Th₅OsAs₄ (P4/nmm) (substrate: MgO(001)) was studied in DFT-r2SCAN, where its strain at the best simple match to MgO(001) equals 0.9 %, its strain at the best match to MgO(001) that keeps its symmetry equals 0.9 %, its strain at the best simple match to MgO(001) that keeps its symmetry equals 0.9 % and its smallest cell that fits MgO(001) within 2% equals 18 Å².